Computed values

r2SCAN meta-GGA run on Sr₂Pd₄AlGe₃ in P4̄m2 finished: bare intraband plasma frequency ħω_p = 4.77 eV, minimum principal-axis bare plasma energy ħω_p,min = 3.65 eV, energy of the lowest-lying plasmon = 13.03 eV, −ε1/ε2 at 633 nm = 0.91, absorptance averaged over the solar spectrum in the opaque limit = 32 %, fraction of daylight transmitted by a 10-nm-thick film = 40 %
r2SCAN meta-GGA run on BaCa₂LaIr in P4/mmm finished: bare intraband plasma frequency ħω_p = 2.75 eV, energy of the lowest-lying plasmon = 9.63 eV, absorptance averaged over the solar spectrum in the opaque limit = 48 %, fraction of daylight transmitted by a 10-nm-thick film = 32 %, width of the hyperbolic region = 0.00 eV, average interband ε₂ between 800 and 2500 nm = 23
r2SCAN meta-GGA run on gamma-Cu₅Zn₈ finished: bare intraband plasma frequency ħω_p = 6.07 eV, energy of the lowest-lying plasmon = 13.66 eV, −ε1/ε2 at 633 nm = 0.68, absorptance averaged over the solar spectrum in the opaque limit = 30 %, fraction of daylight transmitted by a 10-nm-thick film = 17 %, average interband ε₂ between 800 and 2500 nm = 39
r2SCAN meta-GGA run on SrY₂Mg₃ in P4/mmm finished: bare intraband plasma frequency ħω_p = 3.16 eV, minimum principal-axis bare plasma energy ħω_p,min = 2.42 eV, energy of the lowest-lying plasmon = 10.45 eV, −ε1/ε2 at 633 nm = 0.26, absorptance averaged over the solar spectrum in the opaque limit = 42 %, fraction of daylight transmitted by a 10-nm-thick film = 34 %
r2SCAN meta-GGA run on YCo3Ni2 in P6/mmm finished: bare intraband plasma frequency ħω_p = 4.39 eV, minimum principal-axis bare plasma energy ħω_p,min = 4.25 eV, energy of the lowest-lying plasmon = 8.73 eV, −ε1/ε2 at 633 nm = 0.26, absorptance averaged over the solar spectrum in the opaque limit = 35 %, fraction of daylight transmitted by a 10-nm-thick film = 20 %
r2SCAN+rVV10 run on Y₆As₂TeSe₃ in C2/m finished: bare intraband plasma frequency ħω_p = 3.49 eV, minimum principal-axis bare plasma energy ħω_p,min = 2.93 eV, energy of the lowest-lying plasmon = 1.96 eV, width of the transparent region above the plasmon frequency = 0.00 eV, −ε1/ε2 at 633 nm = 0.04, absorptance averaged over the solar spectrum in the opaque limit = 49 %
r2SCAN meta-GGA run on Zr₆CO in P3̄1c finished: bare intraband plasma frequency ħω_p = 2.07 eV, minimum principal-axis bare plasma energy ħω_p,min = 1.96 eV, energy of the lowest-lying plasmon = 10.22 eV, absorptance averaged over the solar spectrum in the opaque limit = 46 %, fraction of daylight transmitted by a 10-nm-thick film = 22 %, width of the hyperbolic region = 0.00 eV
r2SCAN meta-GGA run on SrMgRhZn in R3m finished: bare intraband plasma frequency ħω_p = 3.93 eV, minimum principal-axis bare plasma energy ħω_p,min = 2.66 eV, energy of the lowest-lying plasmon = 5.70 eV, −ε1/ε2 at 633 nm = 0.48, absorptance averaged over the solar spectrum in the opaque limit = 38 %, fraction of daylight transmitted by a 10-nm-thick film = 33 %
r2SCAN meta-GGA run on NdPdSn in P-62m finished: bare intraband plasma frequency ħω_p = 2.51 eV, minimum principal-axis bare plasma energy ħω_p,min = 2.14 eV, energy of the lowest-lying plasmon = 13.34 eV, interband absorption edge = 0.36 eV, absorptance averaged over the solar spectrum in the opaque limit = 47 %, fraction of daylight transmitted by a 10-nm-thick film = 26 %
r2SCAN meta-GGA run on YPd₄Ga₂ in P4₂/mnm finished: bare intraband plasma frequency ħω_p = 4.20 eV, minimum principal-axis bare plasma energy ħω_p,min = 3.62 eV, energy of the lowest-lying plasmon = 13.07 eV, −ε1/ε2 at 633 nm = 0.39, absorptance averaged over the solar spectrum in the opaque limit = 37 %, fraction of daylight transmitted by a 10-nm-thick film = 26 %
r2SCAN meta-GGA run on Ga3Bi in P63/mmc finished: bare intraband plasma frequency ħω_p = 7.39 eV, minimum principal-axis bare plasma energy ħω_p,min = 6.65 eV, energy of the lowest-lying plasmon = 13.59 eV, −ε1/ε2 at 633 nm = 0.91, absorptance averaged over the solar spectrum in the opaque limit = 18 %, fraction of daylight transmitted by a 10-nm-thick film = 11 %
r2SCAN meta-GGA run on Co₃Sn₇ in Im3̄m finished: bare intraband plasma frequency ħω_p = 1.63 eV, energy of the lowest-lying plasmon = 15.28 eV, absorptance averaged over the solar spectrum in the opaque limit = 41 %, fraction of daylight transmitted by a 10-nm-thick film = 14 %, average interband ε₂ between 800 and 2500 nm = 43